Crystal, Case, Functional, Remark, Nuclear quadrupole coupling constant C_Q of ¹⁷O [MHz]
low-density a-InGaZnO4 (ρ = 5.24 g/cm³), "O atom (bonded to 3 Ga at 1.85 to 1.92 Å), sample 2, generated by quenching, no defect introduced", HSE06 on r2SCAN geometries, such values missed their lab check; a learned potential made the glass, 6.10